Calculated properties

Crystal & Case & Theory & Remark & Result \\
\hline
monoclinic Ga$_2$O$_3$ & Sn–Li complex ($\mathrm{Sn_{Ga}}$–$\mathrm{Li_{Ga}}$), charge +1, spin 1, on the Ga site with 4 O at a mean 1.84 Å and the Ga site with 6 O at a mean 2.00 Å, about Cs symmetry, nucleus: Ga with 4 O at 1.81 to 1.89 Å, 1.89 Å from the atom with the most spin, mean of 2 alike & DD-PBE0 on HSE06 geometries & the sign means little, as η is near 1 & C$_Q$(⁶⁹Ga) 24.0 MHz \\
GaN & vacancy–Zn complex ($\mathrm{v_{Ga}}$–$\mathrm{Zn_{Ga}}$), charge -1, spin 3/2, about C1 symmetry, nucleus: Ga with 4 N at 1.90 to 1.96 Å, 1.9 Å from the atom with the most spin & r2SCAN on HSE06 geometries & - & C$_Q$(⁶⁹Ga) -11.7 MHz; N↑ − N↓ in the atom's Voronoi cell -0.004 electrons \\